DFT results

Formula  Space group  System  Functional  Remark  Result  measured
cubic ordered FeSi0.75Ge0.25  Im-3m  -  PBEsol  doubtful  DOS within ~0.4 eV of EF 0.496 states/eV per atom  -
tetragonal CaRh2Ge2  P4/nmm  neutral rhodium vacancy (VRh) (4-fold site), 30-atom simulation cell  AM05  -  DOS within ~0.4 eV of EF 0.483 states/eV per atom  -
cubic lanthanum polonide  Fm-3m  -  AM05+SOC  -  DOS within ~0.4 eV of EF 0.804 states/eV per atom  -
CaIn3  P63/mmc  -  r2SCAN  -  DOS within ~0.4 eV of EF 0.483 states/eV per atom  -
RhPd4Zn5  P4/mmm  Al substituting for Zn (site 1 of 3), 1 in 20  HSE12s  -  DOS within ~0.4 eV of EF 0.213 states/eV per atom  -
rhombohedral Ti2Mo3  R-3m  molybdenum-site chromium (CrMo) (8-fold site), substitution level 1/21  r2SCAN+rVV10  -  DOS within ~0.4 eV of EF 0.982 states/eV per atom  -
hexagonal BaHf3N4  P63/mmc  nitrogen-site carbon (CN) (3-fold site), substitution level 1/24  mBEEF  -  DOS within ~0.4 eV of EF 0.252 states/eV per atom  -
rhombohedral LaAuGa2  R-3m  -  vdW-DF-cx  -  DOS within ~0.4 eV of EF 0.478 states/eV per atom  -
trigonal Cr3HfTi2N6  P3m1  chromium-site manganese (MnCr) (site 1 of 3), substitution level 1/12  PBEsol  -  DOS within ~0.4 eV of EF 0.476 states/eV per atom; spin polarization near EF 15.51 %; total spin magnetic moment of the cell 25.04 Bohr magnetons; largest atomic spin magnetic moment 2.147 Bohr magnetons  -
Hf5Si3  P63/mcm  Ru substituting for Si, 1 in 12  HSE12s  -  DOS within ~0.4 eV of EF 0.461 states/eV per atom  -
Ga5As3Te3  Pmm2  neutral Te vacancy (3-fold site), 66-atom cell  SOGGA  -  DOS within ~0.4 eV of EF 0.104 states/eV per atom  -
tetragonal HfCuGeSi  P4/nmm  neutral germanium vacancy (VGe), 32-atom simulation cell  BEEF-vdW  -  DOS within ~0.4 eV of EF 0.381 states/eV per atom  -
CsCl-type VRu  -  vanadium-site iron (Fe_{V}), substitution level 1/16  r2SCAN  doubtful: the cells may be in different spin or electronic states, so their differences needn't come from the stated change  DOS within ~0.4 eV of EF 0.954 states/eV per atom; spin polarization near EF 51.52 %; total spin magnetic moment of the cell 14.3 Bohr magnetons  -
cubic Mg3Ni2Ga  Fd-3m  gallium-site germanium (GeGa), substitution level 1/4  PBEsol  -  DOS within ~0.4 eV of EF 0.445 states/eV per atom  -
trigonal TaPt3S4Se4  P3m1  neutral platinum vacancy (VPt) (site 1 of 3), 36-atom simulation cell  r2SCAN+D3(BJ)  -  DOS within ~0.4 eV of EF 0.414 states/eV per atom  -
lautite (CuAsS)  -  sulfur-site chlorine (ClS), substitution level 1/8  r2SCAN+D3(BJ)-ATM  -  DOS within ~0.4 eV of EF 0.200 states/eV per atom  -
tetragonal MnCo2Sn  P4/mmm  -  r2SCAN+rVV10  -  DOS within ~0.4 eV of EF 0.726 states/eV per atom; spin polarization near EF -10.56 %; largest atomic spin magnetic moment 3.482 Bohr magnetons  MnCo2Sn (L2_1, Fm-3m): ordered moment = 4 μB (for Mn)
cubic Hf6PtBi  Pm-3  neutral antisite bismuth on the hafnium sublattice (BiHf), 32-atom simulation cell  MS1  -  DOS within ~0.4 eV of EF 0.821 states/eV per atom  -
monoclinic BiSbAs2  Pm  -  PBEsol  -  DOS within ~0.4 eV of EF 0.178 states/eV per atom  -
tetragonal Ca2Zn3Ga4Sn  P-4m2  neutral zinc vacancy (VZn) (8-fold site), 30-atom simulation cell  HSE12s  -  DOS within ~0.4 eV of EF 0.226 states/eV per atom  -
orthorhombic Y2ScNiCu2Al3  Amm2  copper-site gold (AuCu), substitution level 1/8  PBEsol  -  DOS within ~0.4 eV of EF 0.654 states/eV per atom  -
delafossite PdCoO2  R-3m  palladium-site rhodium (RhPd), substitution level 1/7  HSE06  -  DOS within ~0.4 eV of EF 0.084 states/eV per atom  -
L12 zirconium trialuminide  Pm-3m  -  LDA  -  DOS within ~0.4 eV of EF 0.420 states/eV per atom  -
MnFe3Ni  R3m  -  HSEsol  -  DOS within ~0.4 eV of EF 0.445 states/eV per atom; spin polarization near EF -28.57 %; largest atomic spin magnetic moment 3.436 Bohr magnetons  -
tetragonal In6GaBi  P4/mmm  -  PBEsol  -  DOS within ~0.4 eV of EF 0.451 states/eV per atom  -
orthorhombic LaCoAl  Pbcm  -  HSE06  -  DOS within ~0.4 eV of EF 0.452 states/eV per atom  -
Sc2Rh5P2  P4/mmm  neutral P-on-Rh antisite (14-fold site), 36-atom cell  LDA  -  DOS within ~0.4 eV of EF 0.435 states/eV per atom  -
tetragonal LaAg2Al2  I4/mmm  silver-site lead (PbAg), substitution level 1/10  TM  -  DOS within ~0.4 eV of EF 0.536 states/eV per atom  -
orthorhombic Ca3MnN4  Pmn21  calcium-site scandium (ScCa) (site 1 of 2), substitution level 1/12  HSE06  -  DOS within ~0.4 eV of EF 0.004 states/eV per atom; total spin magnetic moment of the cell 5 Bohr magnetons; largest atomic spin magnetic moment 1.832 Bohr magnetons  -
rock-salt neptunium monoantimonide  -  -  r2SCAN  -  DOS within ~0.4 eV of EF 1.698 states/eV per atom; spin polarization near EF 94.29 %; largest atomic spin magnetic moment 3.737 Bohr magnetons  ordered moment = 2.5 μB (NaCl type, for Np)
tetragonal NiAgCu2  I4/mmm  neutral copper vacancy (VCu), 32-atom simulation cell  HSE06  -  DOS within ~0.4 eV of EF 0.287 states/eV per atom  -
tetragonal PtCu2Al  I-4m2  neutral platinum vacancy (VPt), 32-atom simulation cell  r2SCAN+SOC  -  DOS within ~0.4 eV of EF 0.335 states/eV per atom  -